With r2SCAN+rVV10, we obtain for HfU₃Tl₃S₈ (R3̄m, No. 166) a DOS at EF with SOC of 0.21 per eV per atom.